According to DFT-r2SCAN, Pt2B (Pnnm) has a V/N of 13.1 Å³/atom.
According to r²SCAN+U, cubic perovskite NiAgF3 (Pm-3m) has a V/N of 12.3 Å³/atom.
At the DFT-r2SCAN level, Al7Ru5Si (I4mm) shows a V/N of 13.4 Å³/atom.
According to r²SCANh, Zn16AgGe8Si8As31 (P1) has a V/N of 22.0 Å³/atom.
At the r²SCAN+rVV10 level, Mo3Ir3Pt (P63/m) shows a V/N of 14.7 Å³/atom.
According to r²SCAN+rVV10, Ca3Sc8In3S16 (R-3m) has a V/N of 22.2 Å³/atom.
At the r²SCAN+rVV10 level, BaNd2Co2Si2 (I4/mmm) shows a V/N of 25.0 Å³/atom.
According to DFT-r2SCAN, Al3ZnY2 (Fmmm) has a V/N of 20.9 Å³/atom.
At the DFT-r2SCAN level, Ni5Pt4 (C2/m) shows a V/N of 13.1 Å³/atom.
At the r²SCAN+rVV10 level, K5Pd7Sc5Te19 (P3m1) shows a V/N of 27.5 Å³/atom.
At the r²SCAN+rVV10 level, AgBi (Pmma) (no spin) shows a V/N of 24.3 Å³/atom.
According to DFT-r2SCAN, Hf2Ca2N3 (R-3m) has a V/N of 15.2 Å³/atom.
At the DFT-r2SCAN level, Sc5As2S (Pnma) shows a V/N of 18.9 Å³/atom.
According to DFT-r2SCAN, Th3Ir4Si4 (Immm) has a V/N of 19.1 Å³/atom.
At the HSE06+D3 level, BiSbS3 (Pnma) shows a V/N of 23.3 Å³/atom.
At the DFT-r2SCAN level, Os3Y2Si5 (P4/mnc) shows a V/N of 16.2 Å³/atom.